{"formula": "cubic nickel diarsenide(001) surface", "case": "t_film = 11.6 Å", "xc": "r2SCAN meta-GGA", "remark": "doubtful: it includes the strain energy of another functional's geometry", "surface energy per unit area [J/m²]": 0.76}
{"formula": "Cd2SeSO8", "sg": "Pm", "case": "neutral O vacancy (site 2 of 6), 24-atom cell", "xc": "PBE0@PBE", "calculated widest band gap in the vicinity of the Fermi level [eV]": 4.692, "calculated energy gap between occupied and unoccupied states [eV]": 4.692}
{"formula": "pyrite-type palladium diselenide", "case": "Br substituting for Se, 1/16 substitution", "xc": "DFT (PBEsol)", "ΔE_sub [eV]": 0.16}
{"formula": "monoclinic carborundum", "sg": "Pm, #6", "case": "O substituting for C (site 2 of 6), 1/12 substitution", "xc": "r2SCAN meta-GGA", "density of states N(E) averaged over approximately EF ± 0.4 eV [states/eV per atom]": 0.085}